DFT results

## tin zirconium bromide SnZrBr6 in R-3
PET-OMAD-S (machine-learned potential) results
bulk elastic modulus: 16 GPa

## Cd6S2Se3Te in P3m1
PET-OMat-S (machine-learned potential) results
bulk elastic modulus: 45 GPa

## Zr5Zn intermetallic in P4/mmm
HSE results
bulk elastic modulus: 94 GPa

## Mg2In3 in R-3m
PET-OMat-S (machine-learned potential) results
bulk elastic modulus: 37 GPa

## strontium iridium fluoride SrIrF6 in R-3
r²SCAN results
remark: doubtful: it relaxed to a cell whose proportions differ from the given one's by over 8%
bulk elastic modulus: 13 GPa

## Al8PAs6Sb in R3m
PET-OMat-S (machine-learned potential) results
bulk elastic modulus: 65 GPa

## MoPt2Cu intermetallic in P4/mmm
EAM (force field) results
bulk elastic modulus: 195 GPa

## lead tin selenide PbSn2Se3 in P-3m1
PET-OMAD-S (machine-learned potential) results
bulk elastic modulus: 48 GPa

## Ag3CuAl2 intermetallic in P3m1
GGA-PBEsol results
bulk elastic modulus: 111 GPa

## Cd5STe3Se in P1
PET-OMAD-S (machine-learned potential) results
bulk elastic modulus: 45 GPa

## In2GaN2As in P3m1
PET-OMat-S (machine-learned potential) results
bulk elastic modulus: 84 GPa

## Hg3ZnS2Te2 in Amm2
GGA-PBEsol results
bulk elastic modulus: 51 GPa

## La3Tl3S3TeSe2 in Cm
GGA-PBEsol results
bulk elastic modulus: 38 GPa

## InGa2B2Bi5 in R3m
GGA-PBEsol results
bulk elastic modulus: 49 GPa

## SrAg2GeS4 in I222
r²SCAN results
bulk elastic modulus: 48 GPa

## Pb4SeS2Te in Cmmm
GGA-PBEsol results
bulk elastic modulus: 54 GPa

## Sr3SSe2 in P-3m1
LDA results
bulk elastic modulus: 53 GPa

## TiMoCu intermetallic in P4/nmm
PET-OMat-S (machine-learned potential) results
bulk elastic modulus: 166 GPa

## tin lead silicide Sn3Pb3Si2 in P3m1
LDA results
bulk elastic modulus: 48 GPa

## Zr4Mo in I4/m
PET-OMAD-S (machine-learned potential) results
bulk elastic modulus: 91 GPa

## ZrNbSe2Te2 in P2/m
rVV10 results
bulk elastic modulus: 35 GPa

## scandium aluminum gallium nitride Sc2AlGaN4 in C2/m
HISS results
bulk elastic modulus: 251 GPa

## KGaSi in P63/mmc
GGA-PBEsol results
bulk elastic modulus: 36 GPa

## ordered CdS0.4Te0.6 in I-4m2
Stillinger-Weber (force field) results
bulk elastic modulus: 48 GPa